Compound & Space group & Case & Functional & Result \\
\hline
scheelite-type strontium molybdate(VI) & - & (101)-oriented surface, Sr termination above O & r²SCAN & outer atoms move out from slab middle (Sr) -0.28 Å \\
germanium ditelluride & #122 & (100)-oriented surface, a half-occupied layer of Ge termination above 2 Te & r2SCAN+rVV10 & outer atoms move out from slab middle (Ge) -0.55 Å \\